With r2SCAN, we obtain for a Ga atom (bonded to 4 O; 3.94 Å from the defect) at interstitial H (charge -1; as H on metal; nearest metals In at 1.8 Å, In at 2.9 Å, Zn at 3.3 Å, In at 3.4 Å and Zn at 3.5 Å) in InGaZnO4 in a low-density amorphous state at 5.24 g/cm³ (remark: not checked against measurements; a learned potential made the glass; usually not the lowest form at this charge; without the cell's charged background, about 0.2 eV higher per unit of positive charge; with the core hole its sign may differ) a Ga 1s binding energy shift in the initial-state approximation, relative to the Ga mean in the pristine film of -0.08 eV and a change in the atom's initial-state Ga 1s binding energy on introducing the defect of -0.06 eV.

Calculations on a Ga atom (bonded to 4 O; 3.16 Å from the defect) at an O vacancy holding one H (charge -1; as H on metal; the missing O was bonded to 2 Ga and 2 Zn; nearest metals Ga at 1.5 Å, Ga at 1.6 Å, Zn at 1.9 Å, Zn at 2.4 Å and Zn at 2.9 Å) in amorphous Ga-Zn oxide (Ga:Zn = 1:1) with r2SCAN (remark: not checked against measurements; a learned potential made the glass; metals trap two of the electrons, and in HSE06 such forms are almost never as stable as charge +1; without the cell's charged background, about 0.2 eV higher per unit of positive charge; with the core hole its sign may differ) yield a Ga 1s binding energy shift in the initial-state approximation, relative to the Ga mean in the pristine film of -0.15 eV and a change in the atom's initial-state Ga 1s binding energy on introducing the defect of -0.05 eV.

With r2SCAN, we obtain for a Ga atom (bonded to 4 O; to 5 O without the defect; 2.54 Å from the defect) at an O vacancy (charge +2; the missing O was bonded to 3 Ga and 1 Zn; nearest metals Ga at 1.9 Å, Zn at 2.4 Å, Ga at 2.4 Å, Ga at 2.5 Å and Ga at 3.2 Å) in amorphous Ga-Zn mixed oxide with a molar Ga-to-Zn ratio of 5:1 (remark: not checked against measurements; a learned potential made the glass; without the cell's charged background, about 0.2 eV higher per unit of positive charge; with the core hole its sign may differ) a Ga 1s binding energy shift in the initial-state approximation, relative to the Ga mean in the pristine film of 0.91 eV and a change in the atom's initial-state Ga 1s binding energy on introducing the defect of 0.39 eV.